Calculated properties

crystal	symmetry	functional	result
monoclinic LiPuBr₅	C2/c	r2SCAN+rVV10	electron mass in a direction 10° away from the perpendicular to the b–c plane 10 m_e; electron mass 10° off the c-axis 15 m_e; effective mass of electrons along the crystallographic b axis 19 m_e
trigonal CsBiGeI₆	P312	r2SCAN+rVV10	m_e* (∥ ab) 2.0 m_e; electron m* (∥ c) 2.2 m_e